First-principles data

Q: What does r2SCAN give for interstitial Pd in WO3 (P21/c) (remark: the spin is unsure; a lower state may be missing)?
A: The N_unpaired (q = +4) is 0.0, the N_unpaired (q = +3) is 1, the N_unpaired (q = +2) is 0.0, the N_unpaired (q = +1) is 1, the N_unpaired (q = 0) is 0.0 and the on-site magnetic moment of Pd in the +3 charge state, integrated over the PAW sphere is 0.60 Bohr magnetons.

Q: What does r2SCAN give for substitutional palladium on the aluminum site in ordered Ga₀.₈₇₅Al₀.₁₂₅As (F4̄3m) (ordered phase of the alloy) (remark: the spin is unsure; a lower state may be missing)?
A: The N_unpaired (q = -2) is 1 and the on-site magnetic moment of Pd in the -2 charge state, integrated over the PAW sphere is 0.35 Bohr magnetons.

Q: What does r2SCAN give for substitutional sodium on the bismuth site in ferroelectric SrBi₂Ta₂O₉?
A: The N_unpaired (q = +3) is 1, the N_unpaired (q = +1) is 1, the N_unpaired (q = 0) is 0.0 and the N_unpaired (q = -2) is 0.0.